Computed values

PBE0-D3(BJ)//ωB97X-D3(BJ) run on gas-phase ion-pair formation e⁻ + Zr(OMe)4(SMe2) → Zr(OMe)4⁻ + Me2S⁺ + e⁻ (remark: not checked against measurements) finished: thermochemical threshold energy at 0 K = 9.32 eV
B2GP-PLYP-D3(BJ)//ωB97X-D3(BJ) run on the gas-phase dissociative electron attachment e⁻ + TiCl3(dmae) → TiCl2(dmae) + Cl⁻, dmae: 2-dimethylaminoethoxo (remark: not checked against measurements) finished: thermochemical threshold energy at 0 K = 0.16 eV
CCSD(T)//ωB97X-D3(BJ) run on the gas-phase dissociative electron attachment e⁻ + PhPO3H2 → C6H6O2P (SMILES O=[P](O)c1ccccc1) + OH⁻, parent molecule: phenylphosphonic acid (remark: not checked against measurements) finished: thermochemical threshold energy at 0 K = 3.31 eV
B2GP-PLYP-D3(BJ)//ωB97X-D3(BJ) run on the gas-phase dissociative ionization e⁻ + S(OEt)2 → S(OEt)⁺ + OEt + 2 e⁻ (remark: not checked against measurements; a structure keeps a stray imaginary mode) finished: thermochemical threshold energy at 0 K = 11.20 eV
ωB97M-V//ωB97X-D3(BJ) run on the gas-phase dissociative ionization e⁻ + PCl2(hmds) → PCl2 + hmds⁺ (rearranged) + 2 e⁻, hmds: bis(trimethylsilyl)amido (remark: not checked against measurements) finished: thermochemical threshold energy at 0 K = 9.28 eV
CCSD(T)//ωB97X-D3(BJ) run on gas-phase dissociative electron attachment e⁻ + HfCl3(OEt) → HfCl2(OEt) + Cl⁻ (remark: not checked against measurements) finished: thermochemical threshold energy at 0 K = 1.75 eV
r²SCAN-D4//ωB97X-D3(BJ) run on gas-phase dissociative electron attachment e⁻ + ScCl2(NEt2) → ScCl2 + NEt2⁻ (remark: not checked against measurements) finished: thermochemical threshold energy at 0 K = 3.20 eV
CCSD(T)//ωB97X-D3(BJ) run on gas-phase EI fragmentation pathway Ru(CO)₃(NH₃) + e⁻ → [Ru(CO)₃]⁺ + NH₃ + 2e⁻ (remark: not checked against measurements; some of this molecule's thresholds have a large triples correction) finished: thermochemical threshold energy at 0 K = 9.03 eV
PBE0-D3(BJ)//ωB97X-D3(BJ) run on gas-phase dissociative ionization e⁻ + MoF5(hmds) → MoF4(hmds) + F⁺ + 2 e⁻, hmds: bis(trimethylsilyl)amido (remark: not checked against measurements) finished: thermochemical threshold energy at 0 K = 20.66 eV
ωB97M-V//ωB97X-D3(BJ) run on gas-phase dissociative ionization e⁻ + GeCl(NMe2) → GeCl + NMe2⁺ (rearranged) + 2 e⁻ (remark: not checked against measurements) finished: thermochemical threshold energy at 0 K = 9.03 eV
PBE0-D3(BJ)//ωB97X-D3(BJ) run on gas-phase dissociative ionization e⁻ + IrCp(CO)(thf) → IrCp(CO)⁺ + THF + 2 e⁻, thf: tetrahydrofuran (remark: not checked against measurements) finished: thermochemical threshold energy at 0 K = 8.02 eV
PBE0-D3(BJ)//ωB97X-D3(BJ) run on the gas-phase dissociative ionization e⁻ + Cu(dmae)2 → Cu(dmae) + dmae⁺ (rearranged) + 2 e⁻, dmae: 2-dimethylaminoethoxo (remark: not checked against measurements) finished: thermochemical threshold energy at 0 K = 8.48 eV
ωB97M-V//ωB97X-D3(BJ) run on gas-phase dissociative electron attachment e⁻ + CoCp(CO)(NCMe) → Co(CO)(NCMe) + Cp⁻, NCMe: acetonitrile (remark: not checked against measurements; a ground state's spin is unsure) finished: thermochemical threshold energy at 0 K = 0.92 eV
CCSD(T)//ωB97X-D3(BJ) run on gas-phase dissociative electron attachment e⁻ + Zr(allyl)Cl3 → Zr(allyl)Cl2⁻ + Cl (remark: not checked against measurements) finished: thermochemical threshold energy at 0 K = 2.96 eV
PBE0-D3(BJ)//ωB97X-D3(BJ) run on gas-phase ion-pair formation e⁻ + ReO(NMe2) → ReO⁻ + NMe2⁺ (rearranged) + e⁻ (remark: not checked against measurements) finished: thermochemical threshold energy at 0 K = 8.27 eV
PBE0-D3(BJ)//ωB97X-D3(BJ) run on gas-phase ion-pair formation e⁻ + Te(NH2)(NHtBu) → Te(NH2)⁻ + NHtBu⁺ (rearranged) + e⁻ (remark: not checked against measurements) finished: thermochemical threshold energy at 0 K = 5.51 eV
CCSD(T)//ωB97X-D3(BJ) run on gas-phase dissociative ionization e⁻ + SeCl(OSiMe3) → Se(OSiMe3)⁺ + Cl + 2 e⁻ (remark: not checked against measurements) finished: thermochemical threshold energy at 0 K = 10.71 eV
B2GP-PLYP-D3(BJ)//ωB97X-D3(BJ) run on gas-phase dissociative ionization e⁻ + MnCp(CO)(SMe2) → MnCp(CO)⁺ + Me2S + 2 e⁻ (remark: not checked against measurements; spin-contaminated) finished: thermochemical threshold energy at 0 K = 6.63 eV
PBE0-D3(BJ)//ωB97X-D3(BJ) run on gas-phase dissociative ionization e⁻ + NbO(OH)(OiPr)2 → Nb(OH)(OiPr)2⁺ + O + 2 e⁻ (remark: not checked against measurements) finished: thermochemical threshold energy at 0 K = 13.21 eV
CCSD(T)//ωB97X-D3(BJ) run on the gas-phase dissociative electron attachment e⁻ + Co(O2CH)2 → Co(O2CH) + O2CH⁻ (remark: not checked against measurements) finished: thermochemical threshold energy at 0 K = 1.62 eV
CCSD(T)//ωB97X-D3(BJ) run on the gas-phase dissociative electron attachment e⁻ + GeCl3(SMe) → GeCl3⁻ + SMe (remark: not checked against measurements) finished: thermochemical threshold energy at 0 K = -0.71 eV
B2GP-PLYP-D3(BJ)//ωB97X-D3(BJ) run on the gas-phase dissociative ionization e⁻ + PtCl2(PMe3) → PtCl2 + PMe3⁺ + 2 e⁻ (remark: not checked against measurements) finished: thermochemical threshold energy at 0 K = 11.08 eV
PBE0-D3(BJ)//ωB97X-D3(BJ) run on dissociative electron capture by gaseous Fe(CO)(NO)₂ to form the Fe(NO)₂⁻ anion and neutral CO (remark: not checked against measurements) finished: thermochemical threshold energy at 0 K = -0.44 eV
r²SCAN-D4//ωB97X-D3(BJ) run on the gas-phase dissociative electron attachment e⁻ + ScCl3(PH3) → ScCl2(PH3)⁻ (as loosely held pieces) + Cl (remark: not checked against measurements; another form is lower in this method) finished: thermochemical threshold energy at 0 K = 4.61 eV